Relaxed structures from a DFT study of these cases:
- an O vacancy with added H near the interface of Al2O3 on Ga-terminated GaAs(001)
- an O vacancy near the interface of Al2O3 on Ga-terminated GaAs(001)

They can include metastable forms and reference structures, such as a clean host or a free molecule. Learned potentials proposed many of the starting structures, and made any amorphous part.

A periodic cell (Al56As48Ga56H3O94, charge +1), relaxed in HSE06:
257
Lattice="11.3358 0 0 0 11.3358 0 -0.0466 0.1965 31.2178" pbc="T T T"
O 1.758 4.098 0.243
Ga 8.663 8.698 0.158
Ga 2.564 8.819 0.231
Ga 8.164 2.74 0.256
Ga 5.798 5.484 0.341
Ga 0.126 11.245 0.328
Ga 5.263 0.464 0.49
Ga 2.863 2.901 0.985
As 9.82 4.277 1.383
As 1.263 7.134 1.472
As 7.075 7.248 1.488
As 4.108 10.036 1.704
As 9.9 10.033 1.752
As 1.346 1.318 1.92
As 6.974 1.44 1.872
As 4.38 4.419 1.976
Ga 8.467 5.714 2.918
Ga 11.222 2.941 2.991
Ga 2.694 5.819 3.039
Ga 5.615 8.578 2.999
Ga 11.303 8.502 3.058
Ga 8.452 11.352 3.2
Ga 5.713 2.932 3.341
Ga 2.794 11.322 3.298
As 9.862 1.523 4.508
As 1.339 4.309 4.451
As 9.863 7.082 4.451
As 4.178 7.19 4.46
As 7.01 9.918 4.533
As 4.22 1.467 4.621
As 7.155 4.396 4.574
As 1.339 9.885 4.584
Ga 11.274 0.053 5.91
Ga 2.749 2.903 5.938
Ga 11.277 5.696 5.907
Ga 5.604 5.759 5.891
Ga 8.456 8.488 5.908
Ga 8.492 2.906 5.976
Ga 2.803 8.532 5.974
Ga 5.64 11.363 5.988
As 4.212 4.312 7.322
As 1.375 7.094 7.346
As 9.876 9.938 7.316
As 1.36 1.443 7.356
As 7.069 1.467 7.366
As 9.902 4.289 7.393
As 7.027 7.114 7.363
As 4.215 9.945 7.39
Ga 5.617 2.878 8.749
Ga 11.3 8.526 8.745
Ga 8.489 11.358 8.746
Ga 11.291 2.842 8.792
Ga 2.805 5.704 8.759
Ga 8.436 5.677 8.778
Ga 5.64 8.537 8.796
Ga 2.783 11.356 8.779
As 4.234 1.426 10.167
As 9.884 1.402 10.218
As 1.404 4.262 10.155
As 7.022 4.262 10.223
As 4.202 7.126 10.205
As 9.876 7.102 10.16
As 1.38 9.914 10.21
As 7.096 9.95 10.177
Ga 2.795 2.826 11.548
Ga 11.306 5.671 11.534
Ga 8.426 2.793 11.62
Ga 5.606 5.716 11.622
Ga 8.491 8.516 11.593
Ga 11.303 11.311 11.639
Ga 5.686 11.359 11.575
Ga 2.805 8.523 11.666
As 9.918 4.222 12.93
As 1.431 1.403 12.999
As 4.156 4.253 12.975
As 1.34 7.052 13.032
As 7.039 7.162 13.02
As 4.307 9.965 13.025
As 7.031 1.382 13.112
As 9.912 9.861 13.086
Ga 8.539 5.706 14.258
Ga 2.981 0.126 14.416
Ga 11.29 2.779 14.359
Ga 5.558 2.896 14.412
Ga 2.663 5.544 14.418
Ga 0.029 8.472 14.535
Ga 5.655 8.565 14.536
Ga 8.434 11.191 14.501
As 7.105 4.328 15.625
As 4.192 6.919 15.706
As 9.94 1.294 15.783
As 1.707 9.895 15.756
As 1.229 4.144 15.921
As 9.817 7.001 15.878
As 4.161 1.653 16.008
As 7.089 9.892 16.142
Ga 8.424 2.801 16.914
Ga 0.35 11.437 17.004
Ga 5.731 5.674 17.105
Ga 5.841 0.403 17.25
Ga 10.8 5.226 17.244
Ga 3.075 8.365 17.233
Ga 8.221 7.97 17.469
Ga 2.391 2.757 17.592
O 7.122 1.837 17.956
O 9.492 3.943 17.954
O 6.598 7.105 17.991
H 1.539 7.887 18.031
H 5.029 4.627 18.06
O 1.341 1.275 18.19
O 0.01 10.388 18.483
O 4.31 8.506 18.602
O 4.726 11.276 18.692
O 9.314 7.894 18.897
O 2.798 3.954 18.985
O -0.016 5.263 19.008
Al 0.865 8.984 19.126
Al 1.076 0.183 19.642
Al 5.79 7.635 19.571
O 2.207 10.077 19.57
Al 7.355 2.308 19.657
Al 10.108 3.963 19.662
Al 3.975 9.783 19.82
Al 5.08 0.804 20.136
O 9.063 2.39 20.094
O 6.441 3.812 20.062
Al 4.322 4.137 20.054
Al 1.387 4.845 20.107
O 4.833 6.059 20.169
O 0.328 3.211 20.305
O 1.836 6.732 20.307
O 6.793 0.766 20.367
O 6.055 9.36 20.428
O 7.267 6.94 20.491
Al 8.84 7.732 20.548
O 4.323 2.308 20.697
O 0.052 8.666 20.653
O 10.843 11.401 20.734
O 9.041 4.918 20.824
Al 7.243 5.224 20.844
O 1.815 1.045 21.054
Al 3.428 6.721 21.067
O 3.894 8.441 21.131
O 8.73 9.411 21.135
Al 7.307 10.508 21.217
O 4.196 11.066 21.213
Al 9.684 1.261 21.269
O 3.016 4.731 21.277
Al 0.495 7.094 21.461
Al 10.399 9.88 21.542
Al 0.865 2.365 21.707
O 0.311 5.291 21.678
Al 3.342 1.295 21.878
O 9.899 7.153 22.009
O 8.516 0.365 22.158
Al 5.015 9.29 22.273
Al 9.973 5.288 22.39
O 6.717 5.226 22.534
O 10.691 1.987 22.55
O 6.458 10.359 22.842
O 2.158 2.822 22.85
O 3.512 6.601 22.929
Al 2.944 4.574 23.062
O 1.017 7.693 23.059
O 6.023 7.905 23.055
O 6.641 2.156 23.269
O 8.976 3.906 23.299
O 10.751 9.768 23.28
Al 5.369 6.223 23.357
O 3.971 0.905 23.477
Al 7.194 3.834 23.533
O 4.593 4.435 23.639
O 3.697 9.437 23.586
Al 7.653 0.392 23.737
Al 10.619 7.656 23.837
Al 2.604 7.968 23.831
Al 9.807 2.518 23.993
O 10.593 5.859 24.02
Al 7.139 8.891 24.098
O 1.467 0.733 24.261
Al 5.326 1.648 24.306
O 8.254 10.229 24.532
Al 0.364 10.704 24.457
Al 3.065 10.934 24.453
Al 1.525 2.622 24.639
O 1.988 4.505 24.584
O 8.766 7.852 24.668
O 8.75 1.431 24.817
O 11.138 3.128 24.936
O 1.749 9.721 25.001
O 5.285 6.327 25.101
O 6.423 0.524 25.205
O 6.797 4.254 25.172
Al 4.993 4.496 25.436
Al 10.866 4.847 25.396
O 4.663 2.686 25.531
O 2.302 7.229 25.5
Al 9.468 9.424 25.506
O 11 8.22 25.562
O 6.119 8.991 25.628
O 10.603 10.81 25.82
O 3.983 11.43 25.925
Al 2.225 5.509 26.052
Al 1.306 8.514 26.242
O 9.383 5.164 26.322
Al 7.791 1.172 26.414
O 2.011 2.329 26.382
Al 5.854 7.371 26.359
Al 5.645 10.557 26.377
Al 8.957 7.128 26.505
Al 3.69 1.757 26.611
Al 7.602 4.602 26.729
O 3.735 4.903 26.653
O 0.601 5.27 26.746
O 7.337 6.538 26.819
O 7.914 2.803 27.023
O 8.865 8.935 27.09
O 6.687 0.175 27.6
O 4.615 7.268 27.599
Al 10.535 11.112 27.553
O 9.073 0.71 27.783
Al 0.849 2.32 27.79
O 6.027 4.559 27.783
O 2.076 9.055 27.751
O 4.812 9.87 27.837
O 0.69 0.578 28.029
O 10.662 3.184 27.985
O 9.943 6.944 27.989
Al 10.395 5.2 28.09
O 4.335 1.689 28.222
Al 4.487 5.573 28.272
Al 9.001 2.672 28.414
Al 3.73 8.568 28.385
O 11.001 9.718 28.497
O 8.595 4.536 28.711
Al 9.65 8.57 28.766
Al 4.805 11.328 28.783
Al 1.412 10.372 28.926
O 1.859 2.859 29.121
O 2.985 5.433 29.082
Al 7.683 11.468 29.21
Al 6.922 4.859 29.283
O 3.006 11.31 29.296
Al 3.124 1.733 29.542
O 0.078 5.348 29.585
O 5.648 6.012 29.747
O 8.421 9.855 29.71
Al 1.703 4.599 29.792
O 8.283 1.86 29.861
O 3.505 8.508 30.058
O 6.002 11.458 30.074
H 10.757 0.957 30.417
O 9.78 7.734 30.462
O 1.165 10.141 30.703
O 6.912 4.225 30.915
O 3.938 1.967 31.058
Ga 10.847 6.266 31.139

A periodic cell (Al56As48Ga56H3O94, net moment 1 μB), relaxed in HSE06:
257
Lattice="11.3358 0 0 0 11.3358 0 -0.0466 0.1965 31.2178" pbc="T T T"
O 1.738 4.088 0.245
Ga 8.664 8.7 0.156
Ga 2.569 8.822 0.23
Ga 8.161 2.749 0.261
Ga 5.798 5.497 0.335
Ga 0.128 11.247 0.324
Ga 5.261 0.469 0.49
Ga 2.859 2.902 0.983
As 9.818 4.285 1.382
As 1.261 7.142 1.471
As 7.074 7.257 1.489
As 4.106 10.043 1.705
As 9.897 10.039 1.748
As 1.34 1.322 1.919
As 6.968 1.449 1.874
As 4.374 4.428 1.965
Ga 8.463 5.723 2.919
Ga 11.218 2.949 2.99
Ga 2.691 5.825 3.038
Ga 5.613 8.586 3.001
Ga 11.298 8.51 3.058
Ga 8.448 0.023 3.198
Ga 5.703 2.944 3.339
Ga 2.787 11.328 3.3
As 1.332 4.319 4.448
As 9.854 1.534 4.504
As 9.855 7.093 4.45
As 4.172 7.199 4.457
As 7.004 9.929 4.532
As 4.21 1.478 4.619
As 7.146 4.407 4.571
As 1.329 9.895 4.585
Ga 11.262 0.065 5.913
Ga 2.739 2.912 5.941
Ga 11.27 5.707 5.908
Ga 5.595 5.769 5.895
Ga 8.447 8.499 5.912
Ga 5.63 0.039 5.988
Ga 8.482 2.916 5.975
Ga 2.795 8.54 5.973
As 4.199 4.325 7.32
As 1.366 7.106 7.341
As 9.861 9.954 7.316
As 1.346 1.456 7.356
As 7.055 1.48 7.361
As 9.892 4.301 7.387
As 7.016 7.128 7.364
As 4.201 9.958 7.385
Ga 11.293 8.543 8.744
Ga 5.604 2.889 8.752
Ga 11.276 2.857 8.797
Ga 2.79 5.715 8.764
Ga 8.429 5.691 8.78
Ga 5.62 8.548 8.8
Ga 2.769 11.367 8.783
Ga 8.468 11.371 8.753
As 9.872 7.119 10.15
As 4.215 1.443 10.164
As 9.866 1.418 10.216
As 1.386 4.279 10.158
As 7.009 4.278 10.215
As 4.182 7.138 10.206
As 1.367 9.928 10.21
As 7.066 9.966 10.177
Ga 11.302 5.702 11.547
Ga 2.776 2.84 11.557
Ga 8.41 2.813 11.623
Ga 5.59 5.725 11.624
Ga 8.474 8.528 11.578
Ga 11.288 11.33 11.642
Ga 5.645 11.368 11.588
Ga 2.783 8.53 11.682
As 9.898 4.256 12.923
As 1.412 1.418 13
As 4.136 4.271 12.974
As 7.022 7.182 12.999
As 4.26 9.982 13.04
As 7 1.403 13.097
As 1.328 7.067 13.059
As 9.893 9.867 13.063
Ga 11.283 2.822 14.346
Ga 8.495 5.72 14.257
Ga 5.519 2.901 14.419
Ga 2.71 5.599 14.462
Ga 5.614 8.56 14.525
Ga 8.434 11.227 14.462
Ga 2.875 11.409 14.471
Ga 0.028 8.53 14.554
As 7.073 4.334 15.624
As 9.913 1.347 15.74
As 4.174 7.011 15.764
As 1.248 4.151 15.921
As 9.807 6.993 15.87
As 1.651 9.853 15.861
As 4.126 1.633 15.995
As 7.074 9.928 16.08
Ga 8.404 2.819 16.909
Ga 0.291 0.14 16.976
Ga 5.718 5.726 17.078
Ga 5.827 0.408 17.23
Ga 10.819 5.218 17.241
Ga 8.174 8.027 17.368
Ga 2.37 2.713 17.607
Ga 2.866 8.166 17.558
H 0.56 7.859 17.903
O 7.119 1.836 17.956
O 9.49 3.938 17.954
O 6.663 7.119 17.991
H 5.052 4.698 18.084
O 1.289 1.259 18.189
O 11.068 10.529 18.469
O 4.392 8.454 18.688
O 4.763 11.242 18.662
Al 11.013 8.815 18.819
O 9.303 8.165 18.899
O 2.815 3.92 18.985
O -0.029 5.258 19.014
O 2.179 10.067 19.428
Al 5.833 7.659 19.583
Al 1.059 11.377 19.604
Al 7.36 2.284 19.661
Al 10.113 3.946 19.663
Al 3.825 9.729 19.819
Al 5.096 0.734 20.112
O 9.073 2.365 20.093
O 6.442 3.788 20.075
Al 4.351 4.083 20.056
Al 1.402 4.836 20.1
O 4.927 6.056 20.234
O 0.339 3.218 20.318
O 1.895 6.669 20.287
O 6.807 0.74 20.378
O 7.354 6.933 20.439
O 6.115 9.316 20.534
Al 8.866 7.777 20.621
O 11.219 8.626 20.603
O 4.343 2.247 20.676
O 9.047 4.893 20.828
Al 7.241 5.225 20.83
O 10.855 11.364 20.8
O 1.815 0.991 21.033
Al 3.471 6.701 21.056
O 3.843 8.439 21.18
O 8.73 9.427 21.231
O 4.205 11.013 21.205
Al 9.695 1.246 21.276
O 3.07 4.691 21.273
Al 7.312 10.517 21.266
Al 0.56 7.12 21.389
Al 10.404 9.878 21.62
Al 0.882 2.316 21.682
O 0.314 5.334 21.654
Al 3.349 1.236 21.84
O 9.852 7.142 22.067
O 8.522 0.385 22.191
Al 5.029 9.299 22.239
Al 9.99 5.298 22.383
O 6.743 5.237 22.532
O 10.703 1.987 22.55
O 2.156 2.807 22.837
O 3.533 6.57 22.927
O 6.457 10.381 22.888
Al 2.976 4.54 23.046
O 1.038 7.728 23.004
O 6.036 7.909 23.06
O 6.655 2.162 23.279
O 8.992 3.916 23.317
Al 5.387 6.224 23.346
O 10.756 9.75 23.341
O 3.978 0.897 23.461
Al 7.207 3.842 23.533
O 4.625 4.416 23.635
O 3.716 9.434 23.597
Al 7.659 0.401 23.76
Al 10.643 7.642 23.825
Al 2.636 7.955 23.782
Al 9.819 2.517 23.99
O 10.64 5.851 24.025
Al 7.137 8.907 24.1
O 1.478 0.734 24.266
Al 5.326 1.652 24.292
Al 3.081 10.927 24.449
Al 0.383 10.711 24.49
Al 1.535 2.616 24.622
O 2.022 4.484 24.573
O 8.261 10.235 24.554
O 8.775 7.85 24.688
O 8.762 1.44 24.836
O 11.15 3.12 24.942
O 1.766 9.738 25.023
O 5.296 6.322 25.095
O 6.428 0.54 25.221
O 6.807 4.253 25.178
Al 5.001 4.494 25.427
Al 10.874 4.838 25.398
O 4.666 2.685 25.528
O 2.315 7.222 25.463
Al 9.489 9.418 25.498
O 11.023 8.208 25.561
O 6.125 8.993 25.637
O 10.61 10.812 25.838
O 3.993 11.431 25.924
Al 2.24 5.504 26.024
Al 1.332 8.503 26.225
O 9.394 5.16 26.329
Al 7.794 1.181 26.422
O 2.017 2.325 26.379
Al 5.861 7.368 26.353
Al 5.65 10.561 26.375
Al 8.965 7.133 26.5
Al 3.694 1.756 26.605
Al 7.609 4.604 26.729
O 3.746 4.909 26.654
O 0.621 5.264 26.74
O 7.346 6.539 26.825
O 7.919 2.808 27.041
O 8.887 8.942 27.095
O 6.683 0.182 27.613
O 4.619 7.267 27.596
Al 10.533 11.107 27.567
O 2.082 9.042 27.75
O 9.072 0.709 27.8
Al 0.855 2.317 27.781
O 6.041 4.561 27.795
O 4.82 9.871 27.839
O 0.693 0.576 28.032
O 10.67 3.184 27.988
O 9.951 6.943 27.988
Al 10.405 5.201 28.087
O 4.341 1.696 28.218
Al 4.503 5.572 28.271
Al 9.01 2.679 28.426
Al 3.739 8.57 28.385
O 11.009 9.72 28.517
O 8.614 4.541 28.73
Al 9.66 8.567 28.763
Al 4.826 11.338 28.772
Al 1.421 10.37 28.921
O 1.86 2.854 29.119
O 3.028 5.402 29.12
Al 7.691 11.473 29.214
Al 6.941 4.874 29.287
O 3.018 11.308 29.287
Al 3.128 1.73 29.535
O 0.097 5.357 29.578
O 5.676 6.04 29.743
O 8.422 9.858 29.713
Al 1.713 4.591 29.793
O 8.29 1.866 29.873
O 3.507 8.501 30.058
O 6.008 11.464 30.08
H 10.757 0.954 30.412
O 9.782 7.732 30.462
O 1.178 10.15 30.703
O 6.908 4.231 30.917
O 3.933 1.967 31.057
Ga 10.854 6.266 31.134

A periodic cell (Al56As48Ga56H3O94, charge -1), relaxed in HSE06:
257
Lattice="11.3358 0 0 0 11.3358 0 -0.0466 0.1965 31.2178" pbc="T T T"
Ga 8.677 8.71 0.16
Ga 2.574 8.835 0.216
Ga 8.172 2.756 0.258
O 1.732 4.087 0.262
Ga 5.813 5.518 0.335
Ga 0.143 11.265 0.317
Ga 5.272 0.479 0.473
Ga 2.879 2.908 0.97
As 9.834 4.295 1.38
As 1.277 7.156 1.466
As 7.094 7.271 1.493
As 4.123 10.052 1.69
As 9.916 10.056 1.743
As 1.365 1.33 1.915
As 6.979 1.456 1.867
As 4.389 4.441 1.954
Ga 8.489 5.74 2.914
Ga 11.248 2.967 2.977
Ga 2.714 5.844 3.027
Ga 11.322 8.531 3.05
Ga 5.636 8.607 2.995
Ga 8.472 0.045 3.191
Ga 5.727 2.963 3.326
Ga 2.816 11.341 3.29
As 1.362 4.338 4.437
As 9.884 7.114 4.44
As 4.199 7.218 4.447
As 9.885 1.556 4.493
As 7.031 9.95 4.523
As 4.237 1.498 4.604
As 7.171 4.427 4.559
As 1.359 9.912 4.576
Ga 11.299 0.09 5.902
Ga 2.776 2.938 5.929
Ga 11.307 5.734 5.892
Ga 5.629 5.796 5.885
Ga 8.482 8.527 5.902
Ga 5.663 0.067 5.974
Ga 8.521 2.946 5.961
Ga 2.829 8.564 5.965
As 1.385 1.484 7.341
As 7.093 1.512 7.338
As 4.239 4.35 7.307
As 1.401 7.13 7.328
As 7.056 7.154 7.348
As 9.9 9.98 7.303
As 9.933 4.335 7.37
As 4.241 9.984 7.368
Ga 8.512 0.078 8.729
Ga 5.659 2.927 8.741
Ga 2.832 5.745 8.75
Ga -0.004 8.567 8.736
Ga 2.815 0.063 8.767
Ga -0.014 2.895 8.78
Ga 8.479 5.729 8.769
Ga 5.669 8.583 8.785
As 4.273 1.473 10.137
As 1.43 4.314 10.143
As 7.122 10.007 10.148
As 9.901 1.47 10.185
As 7.077 4.31 10.198
As 4.235 7.167 10.178
As 9.912 7.155 10.152
As 1.41 9.961 10.184
Ga 2.843 2.879 11.526
Ga -0.002 5.717 11.549
Ga 5.721 0.08 11.569
Ga 8.481 2.866 11.639
Ga 5.666 5.77 11.595
Ga 2.836 8.562 11.648
Ga 8.533 8.599 11.579
Ga -0.018 11.374 11.595
As 1.449 1.454 12.93
As 4.242 4.288 12.922
As 9.96 4.287 12.967
As 1.377 7.111 13.015
As 7.076 7.245 12.973
As 4.332 10.011 12.988
As 7.077 1.433 13.093
As 9.939 9.964 13.058
Ga 8.553 5.814 14.269
Ga 2.953 0.149 14.351
Ga 0.044 2.822 14.38
Ga 5.606 2.921 14.419
Ga 2.773 5.599 14.351
Ga 0.044 8.565 14.506
Ga 5.711 8.646 14.514
Ga 8.49 11.3 14.541
As 7.135 4.382 15.597
As 4.252 6.997 15.647
As 9.971 1.418 15.832
As 9.914 7.105 15.847
As 1.718 9.94 15.75
As 4.117 1.646 15.908
As 1.412 4.213 15.854
As 7.13 9.949 16.13
Ga 9.06 3.539 16.771
Ga 0.351 0.151 17.002
Ga 10.849 5.139 17.059
Ga 5.765 5.723 17.064
Ga 5.665 0.33 17.192
Ga 3.06 8.346 17.214
Ga 8.279 7.977 17.463
Ga 2.432 2.749 17.573
H 4.996 4.727 17.993
O 6.636 7.148 17.96
H 1.481 7.91 17.993
O 1.361 1.285 18.201
O 6.213 1.732 18.366
O 8.608 3.464 18.547
O 11.3 10.434 18.477
O 4.255 8.381 18.608
O 4.613 11.044 18.615
O 11.166 4.917 18.911
O 9.37 7.854 18.895
O 2.796 3.893 18.994
Al 0.791 9.001 19.097
Al 7.436 2.421 19.517
Al 5.806 7.57 19.571
O 2.157 10.051 19.554
Al 1.076 0.181 19.661
Al 5.319 0.833 19.784
Al 9.943 3.783 19.792
Al 3.937 9.732 19.766
Al 4.362 4.021 20.09
Al 1.301 4.709 20.091
O 6.338 3.816 20.158
O 4.841 6.053 20.184
O 1.778 6.608 20.243
O 6.946 0.612 20.388
O 0.27 3.088 20.428
O 8.984 2.331 20.5
O 7.293 6.868 20.459
Al 8.854 7.66 20.538
O 6.067 9.204 20.465
O 4.364 2.18 20.578
O 0.051 8.626 20.649
O 10.878 11.344 20.809
O 9.012 4.906 20.916
Al 7.213 5.181 20.88
Al 3.388 6.662 21.007
O 1.877 0.969 21.104
O 3.783 8.408 21.12
O 8.732 9.33 21.126
O 4.362 10.96 21.098
Al 7.31 10.431 21.227
O 3.026 4.658 21.27
Al 9.687 1.135 21.446
Al 0.493 7.046 21.44
Al 10.38 9.812 21.569
Al 3.531 1.065 21.678
O 0.282 5.256 21.663
Al 0.881 2.235 21.805
O 9.91 7.131 22.029
Al 4.992 9.26 22.18
O 8.588 0.166 22.309
Al 9.971 5.263 22.423
O 6.721 5.206 22.587
O 10.733 1.827 22.721
O 2.031 2.892 22.942
O 3.476 6.557 22.903
O 6.452 10.283 22.87
O 1.016 7.66 23.042
O 5.973 7.862 23.049
Al 2.881 4.548 23.055
O 6.656 2.119 23.276
Al 5.329 6.186 23.33
O 10.722 9.693 23.326
O 3.957 0.873 23.389
O 8.999 3.871 23.375
Al 7.212 3.795 23.542
O 3.673 9.429 23.546
O 4.545 4.404 23.623
Al 7.631 0.343 23.778
Al 10.625 7.648 23.829
Al 2.612 7.942 23.781
O 10.601 5.848 24.044
Al 9.81 2.478 24.074
Al 7.075 8.883 24.078
Al 5.288 1.634 24.246
O 1.464 0.721 24.299
Al 3.037 10.926 24.399
Al 0.344 10.7 24.457
O 1.96 4.541 24.635
O 8.178 10.201 24.642
Al 1.495 2.633 24.664
O 8.759 7.828 24.683
O 8.717 1.406 24.879
O 11.119 3.112 25.038
O 1.729 9.713 24.984
O 5.25 6.286 25.087
O 6.368 0.523 25.213
O 6.755 4.199 25.184
Al 4.942 4.464 25.394
Al 10.882 4.847 25.42
O 4.606 2.656 25.485
O 2.322 7.234 25.494
Al 9.451 9.392 25.506
O 10.995 8.185 25.585
O 6.06 8.957 25.621
O 10.584 10.788 25.827
O 3.947 11.403 25.893
Al 2.231 5.526 26.072
Al 1.31 8.509 26.215
O 9.378 5.145 26.346
Al 5.823 7.336 26.334
Al 5.607 10.536 26.339
Al 7.748 1.168 26.428
O 1.998 2.322 26.406
Al 8.946 7.106 26.501
Al 3.665 1.722 26.581
Al 7.573 4.585 26.713
O 3.738 4.887 26.68
O 0.601 5.288 26.791
O 7.317 6.512 26.802
O 7.902 2.797 27.062
O 8.861 8.915 27.108
O 4.603 7.248 27.602
Al 10.511 11.092 27.553
O 6.645 11.504 27.611
O 2.066 9.048 27.744
O 9.042 0.681 27.813
Al 0.841 2.308 27.796
O 6.048 4.543 27.833
O 4.798 9.863 27.824
O 0.668 0.566 28.033
O 10.662 3.173 28.018
O 9.914 6.924 28.011
Al 10.4 5.193 28.102
O 4.336 1.689 28.19
Al 4.515 5.553 28.282
Al 9 2.681 28.439
Al 3.724 8.564 28.371
O 10.993 9.712 28.516
Al 4.844 11.339 28.742
O 8.632 4.527 28.774
Al 9.647 8.555 28.761
Al 1.412 10.374 28.908
O 1.85 2.841 29.137
O 3.062 5.366 29.166
Al 7.694 11.465 29.203
Al 6.961 4.884 29.303
O 3.02 11.308 29.276
Al 3.139 1.727 29.517
O 0.108 5.362 29.589
O 8.414 9.852 29.721
Al 1.716 4.58 29.806
O 5.707 6.066 29.751
O 8.289 1.859 29.884
O 3.497 8.489 30.047
O 6.008 11.464 30.069
H 10.77 0.987 30.421
O 9.793 7.739 30.474
O 1.179 10.16 30.696
O 6.915 4.242 30.935
O 3.948 1.977 31.039
Ga 10.865 6.274 31.135
